First-principles data

## GaAu2Sc3 (space group P4/mmm)
r²SCAN results
interband ε2 (3 eV): 9.7
interband ε2 (5 eV): 8.7

## BiSr2 (space group I4/mmm)
r²SCAN+rVV10 results
interband ε2 (3 eV): 15
interband ε2 (5 eV): 6.3

## ZnW4Ta5 (space group P4/mmm)
r²SCAN results
interband ε2 (3 eV): 18
interband ε2 (5 eV): 17

## Ga8In3Sr3 (space group Immm)
r²SCAN results
interband ε2 (3 eV): 16
interband ε2 (5 eV): 4.0

## In8Sr3Ge3 (space group Immm)
r²SCAN results
interband ε2 (0.5 eV): 96
interband ε2 (0.75 eV): 69
interband ε2 (1 eV): 49
interband ε2 (1.25 eV): 41
interband ε2 (1.5 eV): 33
interband ε2 (2 eV): 26

## Cu2RhSc3 (space group P-3m1)
r²SCAN results
interband ε2 (3 eV): 7.7
interband ε2 (5 eV): 11

## AgCuBaGe2 (space group I-4m2)
r²SCAN results
interband ε2 (3 eV): 10
interband ε2 (5 eV): 7.2

## MgSc2 (space group P-3m1)
r²SCAN results
interband ε2 (3 eV): 8.5
interband ε2 (5 eV): 5.9

## Y2ScAl2 (space group P4/mbm)
r²SCAN results
interband ε2 (0.5 eV): 57
interband ε2 (0.75 eV): 57
interband ε2 (1 eV): 51
interband ε2 (1.25 eV): 31
interband ε2 (1.5 eV): 17
interband ε2 (2 eV): 9.1

## BiIn7 (space group I4/mmm)
r²SCAN results
interband ε2 (3 eV): 6.5
interband ε2 (5 eV): 1.4

## Zn4Mg8Ba (space group I4/mmm)
r²SCAN results
interband ε2 (0.5 eV): 119
interband ε2 (0.75 eV): 79
interband ε2 (1 eV): 58
interband ε2 (1.25 eV): 51
interband ε2 (1.5 eV): 42
interband ε2 (2 eV): 19

## Ga3Zn3Mg2 (space group Pmmm)
r²SCAN results
interband ε2 (0.5 eV): 83
interband ε2 (0.75 eV): 52
interband ε2 (1 eV): 36
interband ε2 (1.25 eV): 38
interband ε2 (1.5 eV): 43
interband ε2 (2 eV): 26

## Zn2Au4Ba (space group I4/mmm)
r²SCAN results
interband ε2 (3 eV): 8.4
interband ε2 (5 eV): 4.7

## AlPtSr (space group Pnma)
r²SCAN results
interband ε2 (0.5 eV): 52
interband ε2 (0.75 eV): 48
interband ε2 (1 eV): 36
interband ε2 (1.25 eV): 24
interband ε2 (1.5 eV): 19
interband ε2 (2 eV): 12

## AuPtPdFe (space group P4mm)
r²SCAN results
interband ε2 (0.5 eV): 52
interband ε2 (0.75 eV): 40
interband ε2 (1 eV): 30
interband ε2 (1.25 eV): 28
interband ε2 (1.5 eV): 27
interband ε2 (2 eV): 24

## La3CTe2 (space group C2/c)
r²SCAN+rVV10 results
interband ε2 (3 eV): 7.3
interband ε2 (5 eV): 9.0

## In3Au5 (space group Cmcm)
r²SCAN results
interband ε2 (0.5 eV): 148
interband ε2 (0.75 eV): 88
interband ε2 (1 eV): 67
interband ε2 (1.25 eV): 51
interband ε2 (1.5 eV): 36
interband ε2 (2 eV): 18

## Ba3Au2Al7 (space group R-3m)
r²SCAN results
interband ε2 (3 eV): 13
interband ε2 (5 eV): 4.7

## SnRh4As3 (space group Imm2)
r²SCAN results
interband ε2 (3 eV): 14
interband ε2 (5 eV): 12

## PdLa2Te (space group Cmcm)
r²SCAN+rVV10 results
interband ε2 (0.5 eV): 66
interband ε2 (0.75 eV): 39
interband ε2 (1 eV): 18
interband ε2 (1.25 eV): 13
interband ε2 (1.5 eV): 8.3
interband ε2 (2 eV): 8.5

## AgPt4La2Si3 (space group P-4m2)
r²SCAN results
interband ε2 (0.5 eV): 60
interband ε2 (0.75 eV): 41
interband ε2 (1 eV): 31
interband ε2 (1.25 eV): 21
interband ε2 (1.5 eV): 17
interband ε2 (2 eV): 12

## Pd9Ge2Bi (space group P4/mmm)
r²SCAN results
interband ε2 (3 eV): 13
interband ε2 (5 eV): 6.9

## In2GaF6 (space group C2/m)
r²SCAN results
interband ε2 (3 eV): 0.36
interband ε2 (5 eV): 0.48

## Zn8PdCa3 (space group R-3m)
r²SCAN results
interband ε2 (0.5 eV): 138
interband ε2 (0.75 eV): 65
interband ε2 (1 eV): 37
interband ε2 (1.25 eV): 24
interband ε2 (1.5 eV): 20
interband ε2 (2 eV): 17

## Ga3InCu (space group P2_1/m)
r²SCAN results
interband ε2 (3 eV): 9.8
interband ε2 (5 eV): 3.1

## CuPdNb3 (space group I4mm)
r²SCAN results
interband ε2 (3 eV): 22
interband ε2 (5 eV): 12

## Pt5IrHf2 (space group Pbam)
r²SCAN results
interband ε2 (0.5 eV): 30
interband ε2 (0.75 eV): 19
interband ε2 (1 eV): 18
interband ε2 (1.25 eV): 19
interband ε2 (1.5 eV): 24
interband ε2 (2 eV): 24

## TiSc2N3 (space group I4/mmm)
r²SCAN results
interband ε2 (3 eV): 5.0
interband ε2 (5 eV): 6.8

## AuAg8Pd2 (space group C2/m)
r²SCAN results
interband ε2 (3 eV): 6.0
interband ε2 (5 eV): 4.1

## In2Ni9Cr (space group P4/mmm)
r²SCAN results
interband ε2 (3 eV): 11
interband ε2 (5 eV): 7.3

## epsilon-CoSi
r²SCAN results
interband ε2 (3 eV): 11
interband ε2 (5 eV): 12

## GaSc (space group I4_1/amd)
r²SCAN results
interband ε2 (3 eV): 10
interband ε2 (5 eV): 11